{"formula": "edgarbaileyite (Hg6Si2O7)", "xc": "GGA-PBEsol", "theoretical VBM–CBM gap [eV]": 1.33}
{"formula": "trigonal Ga2AlN3", "sg": "P3m1", "xc": "RPBE", "remark": "doubtful: it includes the strain energy of another functional's geometry", "E_f [eV per atom]": -0.63}
{"formula": "monoclinic La2TaNbO8", "sg": "C2", "xc": "r²SCAN", "average electron effective mass [m_0]": 2.83}
{"formula": "InScO3", "sg": "P63/mmc", "case": "on the lattice of InGaO3", "xc": "GGA-PBEsol", "static dielectric constant ε0": 14.7}